DFT results

According to harmonic transition-state theory on r²SCAN+rVV10//rev-vdW-DF2, the reaction SiHCl3* → SiHCl2* + Cl* on Si-terminated NiSi2(111) (remark: the same calculation in rev-vdW-DF2 missed its lab check on barriers) has a log10 of the forward rate constant in s⁻¹ at 200 °C of 5.6, a log10 of the forward rate constant in s⁻¹ at 300 °C of 6.8, a log10 of the forward rate constant in s⁻¹ at 400 °C of 7.6, a log10 k_b (s⁻¹ per site, unit coverages) at 300 °C of -2.1 and a log10 of the reactive sticking coefficient at 300 °C of -5.9.

According to r²SCAN on r²SCAN+rVV10 geometries, a Hf atom (in C12H14Hf; bonded to 10 C, and to O of the surface) of the adsorbed product of the step O-Hf(MeCp)2(OMe)* + H → O-Hf(MeCp)2* + MeOH (earlier: Hf(MeCp)2Me(OMe) binds at O-H and loses Me as CH4) on low-cristobalite SiO₂ (101) facet terminated by single silanols at 4.9/nm² (coverage 0.61 per nm²) (remark: the product may have lower forms) has an atoms-in-molecules (AIM) charge on Hf in the ground state of 1.87 e, a Bader charge on core-ionised Hf, counting the hole's positive charge of 1.88 e, a ground-state spin moment localized on Hf of 0.80 Bohr magnetons, a μ_spin(Hf) with the core hole of 1.08 Bohr magnetons and a screening electrons gained by the adsorbate with the core hole (Bader count, which overstates charge transfer) of 0.17.

According to TASK, a Si dangling bond (backed by three N) near the interface of SiO2 on Si3N4 (model 2) (5.4 Å into the amorphous Si3N4 from interface 1) (remark: one site in one model; a metastable level in HSE06; the defect moves or rebonds away from this site; the same calculation in HSE06 missed its lab check) has a (0/-1) charge transition level above the VBM of amorphous Si₃N₄ of 0.77 eV.

At the HSE06 level, the point defect Cu_Hf in ordered Hf₀.₅Zr₀.₅O₂ in Pc, No. 7 (polar orthorhombic phase, Hf and Zr in alternate (001) planes, charge -1, spin 1, about C1 symmetry, nucleus: O with 1 Cu at 2.07 Å, 2 Zr at 2.14 to 2.28 Å and 1 Hf at 2.25 Å, 2.07 Å from the atom with the most spin) shows a net p-electron spin within the atom's projector augmented-wave sphere of 0.107 electrons.